Simulation summary

Crystal; Symmetry; Theory; Remark; Result
BiNa3S4; I-43m; DFT (r2SCAN); -; atomic volume 23.4 A^3/atom
Al2Cs2P2S; C2/m; DFT (r2SCAN); -; "lattice parameter along the a axis 13.09 Å; unit cell dimension b 3.973 Å; unit-cell edge length c 8.768 Å; mass density 3.511 g/cm^3; average nearest-neighbor distance 2.636 Å; ∠(a, c) of the conventional cell 120.8 °"
As5B2Ga3; R3m; DFT (r2SCAN); -; theoretical lowest direct band-gap energy E_dir 0.309 eV
BaBr4I4Sr3; I4mm; PET-OMat-S (machine-learned potential); doubtful: the cell and its end members may not have kept one structure; enthalpy of mixing ΔH_mix from the P4/nmm end members BaBrI and SrBrI 4.056 meV/atom
InMg4NbO8; F-43m; DFT (r2SCAN); -; hole effective mass (harmonic mean over directions) 1.042 mₑ
InMo3; Pm-3n; PET-OMAD-S (machine-learned potential); -; "Voigt–Reuss–Hill shear modulus 103.3 GPa; modulus of elasticity (Hill average) 268.8 GPa; elastic stiffness constant C11 416.1 GPa; elastic stiffness constant C12 129.2 GPa; elastic stiffness constant C44 82.75 GPa; polycrystalline Poisson's ratio ν (Hill average) 0.301"
Au4BrClK2Rb4; Imm2; DFT-PBEsol; -; CBM effective mass 0.33 mₑ
Au2CuSn; R3m; rev-vdW-DF2; -; theoretical band-gap energy 0.00 eV